First-principles data

1. polar o-HfO2 with 12.5% of the cations replaced by Y and 3.12% of the O sites left vacant as compensation, (111)-oriented film at 0% biaxial strain, single Hf28Y4O62 special quasirandom structure: r²SCAN+rVV10 average anion off-centring along the polar direction, relative to the fluorite sites 0.239 Å